Simulation summary

| Compound | Symmetry | Case | Functional | Remark | Result |
|---|---|---|---|---|---|
| α-Al2O3 | R-3c | Ga on Al's site, in its lowest form at each charge | HSEsol | not checked against measurements | defect relaxation volume for q = 0 2.7 Å^3; rate of change of formation energy with (001) in-plane biaxial tensile strain at charge 0 -77 meV/%; strain coefficient of the formation energy for uniaxial stress along [100], tension positive, charge state q = 0 -27 meV/% |
| alpha-quartz GeO₂ | - | missing Ge atom, in its lowest form at each charge | r2SCAN | depends on the cell's size; not checked against measurements | defect relaxation volume in charge state -2 at E_F = E_VBM -33.4 Å^3; relaxation volume ΔV_rel of the -2 charge state, Fermi energy at the conduction band edge -46.7 Å^3; slope of defect formation energy vs. (001) biaxial tensile strain, charge state -2, Fermi level at VBM 160 meV/%; lowest slope of formation energy vs. tensile strain among defect orientations, uniaxial stress along [100], charge -2, Fermi level at the valence band maximum -61 meV/%; strain coefficient of the formation energy (tension positive) for uniaxial loading along [100] with free lateral relaxation, most positive over orientations, charge -2, Fermi level at E_V 150 meV/% |
| ordered Hf₀.₅Zr₀.₅O₂ | No. 7 | Zn interstitial defect, an ordered alloy, in the lowest form on its migration path | HSE06 | a rival form or path lies close; not checked against measurements | defect relaxation volume for q = 0 12.0 Å^3 |
| B2 RuAl | Pm-3m | Au on Al's site | RPBE | not checked against measurements | Ω_rel 5.3 Å^3; formation energy sensitivity to equibiaxial tensile strain in the (001) plane, ∂E_form/∂ε -68 meV/%; strain derivative of the defect formation energy under uniaxial tension along [100] -23 meV/% |
| B1 MgO | - | Ag atom occupying a Mg lattice site, in its lowest form at each charge | HSE06 | not checked against measurements | defect relaxation volume for q = 0 7.7 Å^3 |
| bcc Mo | - | substitutional Y dopant | RPBE | the same calculation in PBEsol missed its lab check | Ω_rel 8.1 Å^3; formation energy sensitivity to equibiaxial tensile strain in the (110) plane, ∂E_form/∂ε -141 meV/%; strain derivative of the defect formation energy under uniaxial tension along [100] -63 meV/% |
| zinc-blende SiGe | F-43m | interstitial B, an ordered alloy, in its lowest form at each charge | DD-r2SCAN | not checked against measurements | defect relaxation volume in charge state +1 at E_F = E_VBM 0.1 Å^3; relaxation volume ΔV_rel of the +1 charge state, Fermi energy at the conduction band edge -2.5 Å^3; slope of defect formation energy vs. (001) biaxial tensile strain, charge state +1, Fermi level at VBM -1 meV/%; lowest slope of formation energy vs. tensile strain among defect orientations, uniaxial stress along [110], charge +1, Fermi level at the valence band maximum -8 meV/%; strain coefficient of the formation energy (tension positive) for uniaxial loading along [110] with free lateral relaxation, most positive over orientations, charge +1, Fermi level at E_V 7 meV/% |
| zinc-blende GaP | F-43m | O on P's site, in its lowest form at each charge | DD-r2SCAN | not checked against measurements | defect relaxation volume for q = 0 -12.4 Å^3; rate of change of formation energy with (001) in-plane biaxial tensile strain at charge 0 80 meV/%; dE_f/dε for uniaxial stress ∥ [110] (ε > 0 in tension, q = 0, min. over orientations) 0 meV/%; maximum ∂E_form/∂ε over orientations, uniaxial tension along [110] with lateral relaxation, charge state 0 79 meV/% |
| hexagonal GaN | - | complex formed by an Al atom occupying a Ga lattice site and a H interstitial defect, in its lowest form at each charge | r2SCAN | not checked against measurements | defect relaxation volume in charge state -1 at E_F = E_VBM 1.6 Å^3; relaxation volume ΔV_rel of the -1 charge state, Fermi energy at the conduction band edge -4.1 Å^3; slope of defect formation energy vs. (001) biaxial tensile strain, charge state -1, Fermi level at VBM 35 meV/%; lowest slope of formation energy vs. tensile strain among defect orientations, uniaxial stress along [100], charge -1, Fermi level at the valence band maximum 4 meV/%; strain coefficient of the formation energy (tension positive) for uniaxial loading along [100] with free lateral relaxation, most positive over orientations, charge -1, Fermi level at E_V 15 meV/% |
| cubic GaAs | - | complex formed by an O atom occupying an As lattice site and a H interstitial defect, in its lowest form at each charge | DD-r2SCAN | - | defect relaxation volume in charge state +2 at E_F = E_VBM 9.7 Å^3; relaxation volume ΔV_rel of the +2 charge state, Fermi energy at the conduction band edge 46.0 Å^3; biaxial strain coefficient of the defect formation energy ((001) plane, tensile positive), lowest value over all orientations, charge state +2, Fermi energy at the valence-band edge -80 meV/%; upper bound over defect orientations of the formation energy change per unit tensile biaxial strain in the (001) plane, charge +2, Fermi level at VBM 4 meV/%; lowest slope of formation energy vs. tensile strain among defect orientations, uniaxial stress along [110], charge +2, Fermi level at the valence band maximum -42 meV/%; strain coefficient of the formation energy (tension positive) for uniaxial loading along [110] with free lateral relaxation, most positive over orientations, charge +2, Fermi level at E_V 40 meV/% |
| baddeleyite (ZrO₂) | - | complex formed by a Si atom occupying a Zr lattice site and a missing O atom, in its lowest form at each charge | DD-r2SCAN | not checked against measurements | defect relaxation volume for q = 0 3.8 Å^3; rate of change of formation energy with (001) in-plane biaxial tensile strain at charge 0 45 meV/%; strain coefficient of the formation energy for uniaxial stress along [100], tension positive, charge state q = 0 -1 meV/% |
| bixbyite In2O3 | Ia-3 | interstitial N, in the lowest form on its migration path | PBEsol | a rival form or path lies close; not checked against measurements | defect relaxation volume in charge state +3 at E_F = E_VBM 18.2 Å^3; relaxation volume ΔV_rel of the +3 charge state, Fermi energy at the conduction band edge 34.1 Å^3 |
| cubic Sc₂O₃ | - | Zr atom occupying a Sc lattice site, in its lowest form at each charge | r2SCAN | not checked against measurements | defect relaxation volume in charge state -1 at E_F = E_VBM 6.3 Å^3; relaxation volume ΔV_rel of the -1 charge state, Fermi energy at the conduction band edge 5.0 Å^3; biaxial strain coefficient of the defect formation energy ((001) plane, tensile positive), lowest value over all orientations, charge state -1, Fermi energy at the valence-band edge -83 meV/%; upper bound over defect orientations of the formation energy change per unit tensile biaxial strain in the (001) plane, charge -1, Fermi level at VBM -73 meV/%; lowest slope of formation energy vs. tensile strain among defect orientations, uniaxial stress along [110], charge -1, Fermi level at the valence band maximum -57 meV/%; strain coefficient of the formation energy (tension positive) for uniaxial loading along [110] with free lateral relaxation, most positive over orientations, charge -1, Fermi level at E_V -6 meV/% |
| B31 NiSi | - | complex formed by a Zn atom occupying a Ni lattice site and a missing Ni atom, in the lowest form on its migration path | r2SCAN | a rival form or path lies close; not checked against measurements | Ω_rel 0.8 Å^3 |
| 3C-SiC | F-43m | interstitial H next to interstitial H, in its lowest form at each charge | DD-r2SCAN | the pair may not be bound; not checked against measurements | defect relaxation volume in charge state +2 at E_F = E_VBM 4.6 Å^3; relaxation volume ΔV_rel of the +2 charge state, Fermi energy at the conduction band edge 4.0 Å^3; slope of defect formation energy vs. (001) biaxial tensile strain, charge state +2, Fermi level at VBM -91 meV/%; lowest slope of formation energy vs. tensile strain among defect orientations, uniaxial stress along [110], charge +2, Fermi level at the valence band maximum -89 meV/%; strain coefficient of the formation energy (tension positive) for uniaxial loading along [110] with free lateral relaxation, most positive over orientations, charge +2, Fermi level at E_V -8 meV/% |
| HfO₂ | No. 29 | complex formed by a F atom occupying an O lattice site and a H interstitial defect, in its lowest form at each charge | r2SCAN | not checked against measurements | defect relaxation volume in charge state -2 at E_F = E_VBM 7.3 Å^3; relaxation volume ΔV_rel of the -2 charge state, Fermi energy at the conduction band edge 3.8 Å^3; slope of defect formation energy vs. (001) biaxial tensile strain, charge state -2, Fermi level at VBM -48 meV/%; first derivative of the defect formation energy with respect to tensile strain, [100] uniaxial stress, q = -2, Fermi level pinned at the top of the valence band 32 meV/% |
| sinoite (Si₂N₂O) | - | Cr atom occupying a Si lattice site, in its lowest form at each charge | r2SCAN | not checked against measurements | defect relaxation volume in charge state -1 at E_F = E_VBM 11.2 Å^3; relaxation volume ΔV_rel of the -1 charge state, Fermi energy at the conduction band edge 0.6 Å^3 |
| hexagonal La2O3 | P-3m1 | N on O's site next to N on O's site, in its lowest form at each charge | HSE06 | not checked against measurements | defect relaxation volume in charge state +2 at E_F = E_VBM 16.7 Å^3; relaxation volume ΔV_rel of the +2 charge state, Fermi energy at the conduction band edge 18.3 Å^3 |
| BN | No. 216 | boron–nitrogen divacancy, in its lowest form at each charge | r2SCAN | not checked against measurements | defect relaxation volume in charge state -1 at E_F = E_VBM -1.1 Å^3; relaxation volume ΔV_rel of the -1 charge state, Fermi energy at the conduction band edge -1.6 Å^3; biaxial strain coefficient of the defect formation energy ((001) plane, tensile positive), lowest value over all orientations, charge state -1, Fermi energy at the valence-band edge 0 meV/%; upper bound over defect orientations of the formation energy change per unit tensile biaxial strain in the (001) plane, charge -1, Fermi level at VBM 61 meV/%; lowest slope of formation energy vs. tensile strain among defect orientations, uniaxial stress along [110], charge -1, Fermi level at the valence band maximum -6 meV/%; strain coefficient of the formation energy (tension positive) for uniaxial loading along [110] with free lateral relaxation, most positive over orientations, charge -1, Fermi level at E_V 65 meV/% |
| beta-Si3N4 | P63/m | Mg on Si's site, in its lowest form at each charge | DD-r2SCAN | not checked against measurements | defect relaxation volume in charge state -2 at E_F = E_VBM 9.9 Å^3; relaxation volume ΔV_rel of the -2 charge state, Fermi energy at the conduction band edge 5.4 Å^3; slope of defect formation energy vs. (001) biaxial tensile strain, charge state -2, Fermi level at VBM -217 meV/%; lowest slope of formation energy vs. tensile strain among defect orientations, uniaxial stress along [100], charge -2, Fermi level at the valence band maximum -101 meV/%; strain coefficient of the formation energy (tension positive) for uniaxial loading along [100] with free lateral relaxation, most positive over orientations, charge -2, Fermi level at E_V -21 meV/% |
| quartz (SiO₂) | No. 154 | complex formed by a N atom occupying an O lattice site and a Cu interstitial defect, in its lowest form at each charge | r2SCAN | not checked against measurements | defect relaxation volume in charge state +2 at E_F = E_VBM 5.5 Å^3; relaxation volume ΔV_rel of the +2 charge state, Fermi energy at the conduction band edge 35.3 Å^3 |
| L12 Al₃Sc | No. 221 | W atom occupying a Sc lattice site | PBEsol | not checked against measurements | Ω_rel -10.0 Å^3; formation energy sensitivity to equibiaxial tensile strain in the (001) plane, ∂E_form/∂ε 90 meV/%; strain derivative of the defect formation energy under uniaxial tension along [100] 37 meV/% |
| theta-CuAl2 | I4/mcm | W on Al's site | PBEsol | not checked against measurements | Ω_rel -3.5 Å^3; formation energy sensitivity to equibiaxial tensile strain in the (001) plane, ∂E_form/∂ε 2 meV/%; strain derivative of the defect formation energy under uniaxial tension along [100] 1 meV/% |
| Ge | No. 227 | substitutional Se on the Ge site at the (111) intrinsic stacking fault, charge 0 | r2SCAN (VASP) | - | V_rel (far from the fault) 12.2 Å^3 |
| α-Ti | No. 194 | substitutional Be dopant | r2SCAN | the same calculation in PBEsol missed its lab check | Ω_rel -8.3 Å^3; formation energy sensitivity to equibiaxial tensile strain in the (001) plane, ∂E_form/∂ε 75 meV/%; strain derivative of the defect formation energy under uniaxial tension along [100] 23 meV/% |
| InGaZnO4 | P2/m | N on O's site next to a vacancy of In, with its cations ordered, in its lowest form at each charge | r2SCAN | depends on the cell's size; not checked against measurements | defect relaxation volume in charge state +2 at E_F = E_VBM 13.2 Å^3; relaxation volume ΔV_rel of the +2 charge state, Fermi energy at the conduction band edge 19.5 Å^3; slope of defect formation energy vs. (001) biaxial tensile strain, charge state +2, Fermi level at VBM 212 meV/%; first derivative of the defect formation energy with respect to tensile strain, [100] uniaxial stress, q = +2, Fermi level pinned at the top of the valence band -8 meV/% |
| anatase TiO2 | I41/amd | N on O's site next to N on O's site, in its lowest form at each charge | DD-r2SCAN | not checked against measurements | defect relaxation volume in charge state +2 at E_F = E_VBM 12.1 Å^3; relaxation volume ΔV_rel of the +2 charge state, Fermi energy at the conduction band edge 11.7 Å^3; slope of defect formation energy vs. (001) biaxial tensile strain, charge state +2, Fermi level at VBM -68 meV/%; lowest slope of formation energy vs. tensile strain among defect orientations, uniaxial stress along [100], charge +2, Fermi level at the valence band maximum -111 meV/%; strain coefficient of the formation energy (tension positive) for uniaxial loading along [100] with free lateral relaxation, most positive over orientations, charge +2, Fermi level at E_V 57 meV/% |
| rutile SnO₂ | No. 136 | P atom occupying an O lattice site, in its lowest form at each charge | HSE06 | the same atoms are lower as another defect; a doubtful state; not checked against measurements | defect relaxation volume in charge state +3 at E_F = E_VBM 24.5 Å^3; relaxation volume ΔV_rel of the +3 charge state, Fermi energy at the conduction band edge 51.0 Å^3; slope of defect formation energy vs. (001) biaxial tensile strain, charge state +3, Fermi level at VBM -429 meV/%; lowest slope of formation energy vs. tensile strain among defect orientations, uniaxial stress along [100], charge +3, Fermi level at the valence band maximum -112 meV/%; strain coefficient of the formation energy (tension positive) for uniaxial loading along [100] with free lateral relaxation, most positive over orientations, charge +3, Fermi level at E_V -67 meV/% |
| wurtzite ZnO | P63mc | N on O's site, in its lowest form at each charge | DD-r2SCAN | not checked against measurements | defect relaxation volume in charge state -1 at E_F = E_VBM 0.7 Å^3; relaxation volume ΔV_rel of the -1 charge state, Fermi energy at the conduction band edge -1.8 Å^3; slope of defect formation energy vs. (001) biaxial tensile strain, charge state -1, Fermi level at VBM 5 meV/%; first derivative of the defect formation energy with respect to tensile strain, [100] uniaxial stress, q = -1, Fermi level pinned at the top of the valence band 1 meV/% |
| bixbyite Y₂O₃ | - | Zn atom occupying an Y lattice site, in its lowest form at each charge | DD-r2SCAN | not checked against measurements | defect relaxation volume in charge state -1 at E_F = E_VBM -5.8 Å^3; relaxation volume ΔV_rel of the -1 charge state, Fermi energy at the conduction band edge -10.5 Å^3; slope of defect formation energy vs. (001) biaxial tensile strain, charge state -1, Fermi level at VBM 56 meV/%; lowest slope of formation energy vs. tensile strain among defect orientations, uniaxial stress along [110], charge -1, Fermi level at the valence band maximum 6 meV/%; strain coefficient of the formation energy (tension positive) for uniaxial loading along [110] with free lateral relaxation, most positive over orientations, charge -1, Fermi level at E_V 40 meV/% |
| diamond cubic Si | Fd-3m | Te on Si's site, in its lowest form at each charge | DD-r2SCAN | - | defect relaxation volume in charge state +1 at E_F = E_VBM 12.7 Å^3; relaxation volume ΔV_rel of the +1 charge state, Fermi energy at the conduction band edge 9.9 Å^3; slope of defect formation energy vs. (001) biaxial tensile strain, charge state +1, Fermi level at VBM -99 meV/%; first derivative of the defect formation energy with respect to tensile strain, [110] uniaxial stress, q = +1, Fermi level pinned at the top of the valence band -46 meV/% |
| monoclinic Ga₂O₃ | - | N interstitial defect, in its lowest form at each charge | r2SCAN | not checked against measurements | defect relaxation volume for q = 0 10.6 Å^3 |